BrClPb(110) surface (Pnma), film thickness 7.8 Å
functional: vdW-DF3-opt2
electron affinity: 3.68 eV

AlHSiSr(11-20) surface (P3m1), film thickness 8.4 Å
functional: HSEsol
electron affinity: 3.23 eV

Cs2F6Pb(11-20) surface (P-3m1), film thickness 6.4 Å
functional: HSE
electron affinity: 3.14 eV

Se2V, atomically thin sheet
functional: HSE
electron affinity: 4.96 eV

Cd3STe2(100) surface (Imm2), film thickness 11.1 Å
functional: HSE
electron affinity: 3.80 eV

GaSe2Tl(100) surface (I4/mcm), film thickness 11.9 Å
functional: r²SCAN
electron affinity: 4.96 eV

Hg2MgS4Zn(11-20) surface (R3m), film thickness 8.0 Å
functional: r²SCAN
electron affinity: 4.29 eV

Ni2Ge3O8 (C2/m), (100) surface, 9.4 Å film
functional: DFT-LDA
electron affinity: 5.22 eV

CsEuS2 (R-3m), (11-20) surface, 8.3 Å film
functional: GGA-PBEsol
electron affinity: 3.94 eV

MoSTe (Pmmn), atomically thin sheet, 2-layer slab
functional: sX-LDA
electron affinity: 4.22 eV

Br6CsGeSc(11-20) surface (P312), film thickness 3.5 Å
functional: GGA-PBEsol
electron affinity: 3.36 eV

F6FeLiRa(11-20) surface (P312), film thickness 8.0 Å
functional: HSE
electron affinity: 3.80 eV

Mg3Pb4Se7(100) surface (C2/m), film thickness 8.3 Å
functional: GGA-PBEsol
electron affinity: 4.52 eV

chalcopyrite Sb2SiZn(110) surface, film thickness 10.7 Å
functional: r²SCAN
electron affinity: 4.51 eV

Fr2NbRbTe4(100) surface (I-42m), film thickness 13.8 Å
functional: GGA-PBEsol
remark: doubtful: the cells may differ in a second way, such as a distortion that only some of them made, so their differences needn't come from the stated change
electron affinity: 3.75 eV

BiO4V(100) surface (C2), film thickness 6.3 Å
functional: GGA-PBEsol
electron affinity: 4.93 eV

pseudobrookite-type O5Sc2Ti(001) surface, film thickness 20.0 Å
functional: r²SCAN
electron affinity: 4.04 eV

Mo2S10W3, neutral v_{S} center (site 4 of 5) in a sheet, cell size N_atoms = 30
functional: r2SCAN+rVV10
electron affinity: 4.79 eV

HKPd(100) surface (Cmcm), film thickness 10.9 Å
functional: r²SCAN
electron affinity: 2.12 eV

Mo2STe3 (Pmn2_1), atomically thin sheet, 2-layer slab
functional: r2SCAN+rVV10
remark: doubtful
electron affinity: 3.76 eV

Ag2SiSe3 (P21/c), (010) surface, 10.3 Å film
functional: GGA-PBEsol
electron affinity: 3.96 eV

BiCaI6K(11-20) surface (P312), film thickness 11.8 Å
functional: r²SCAN
electron affinity: 4.26 eV

CaCdCs2I6, slab cut parallel to the (10-10) plane, about 7 Å thick, with chlorine in place of the outermost iodine
functional: HSE
electron affinity: 2.05 eV

Ag2GeS2Se (Cmc21), (100) surface, 5.9 Å film
functional: HSE12s
electron affinity: 3.82 eV